Calculated properties

At the GGA-PBEsol level, Ge substituting for In in a sheet of InS (12.5% Ge) (remark: doubtful) shows a work function of 4.57 eV. According to SevenNet-0 (machine-learned potential), the (001) surface of gamma-TiCu (#129) (5.9 Å film) has a surface energy of 2.19 J/m2. At the GGA-PBE level, As substituting for N in Ti2CN (I41/amd) (1 in 8) shows a substitution energy of 5.02 eV. According to MACE-MPA-0 (machine-learned potential), orthorhombic W2NbVO8 (#35) (remark: doubtful: it relaxed to a cell whose proportions differ from the given one's by over 8%) has a bulk modulus of 185 GPa. At the r2SCAN+D3(BJ) level, a sheet of MoSTe (R3m) (1 layer) shows a calculated smallest direct gap of 1.521 eV. At the PET-OMat-S (machine-learned potential) level, the neutral V_C defect in trigonal Ta2CN (#156) (36-atom cell, from the pure elements) shows a formation energy of 0.38 eV. According to GGA-PBEsol, trigonal CoNi2Si6 (#164) has a formation energy of -0.53 eV/atom. At the LDA level, WMoSe4 (Cc) (remark: doubtful: it includes the strain energy of another functional's geometry) shows a formation energy of -0.67 eV/atom.